{"formula": "migration of the iridium vacancy along the Σ3 (111)/[1-10] symmetrical tilt boundary in IrAl with the CsCl structure", "xc": "RPBE", "remark": "not checked against measurements", "migration barrier in the easiest direction minus the bulk's, plus the segregation energy [eV]": -1.26}